3C-silicon carbide, Ni_{Si} defect, defects of charge +2 at 1×10²⁰ cm⁻³, 300 K, single-mode relaxation time approximation, no scattering by free electrons or holes by PBEsol (partly with r2SCAN force constants) + T-matrix and Boltzmann transport (remark: the same calculation in r2SCAN missed its lab check on dopants that give free carriers; the defect's scattering is probably a little low; may not be converged in the phonon mesh; from a small supercell, whose images affect the defect strongly) => phonon frequency (below which 50% of the heat is carried) 2.9 THz, phonon mean free path (below which 50% of the heat is carried) 950 nm